DFT results

## single Cl-for-O substitution in a low-density model of amorphous InGaZnO4 at 5.53 g/cm³, O site with Ga–O = 1.85 Å, Zn–O = 1.93 Å and In–O = 2.14 Å before defect formation
HSE06 results
remark: a learned potential made the glass; not checked against measurements; one site in one model; the ion has left its site, so it's more like an interstitial near a neutral vacancy; includes a lasting rearrangement of the glass
transition level below conduction band (+1/-1): -0.24 eV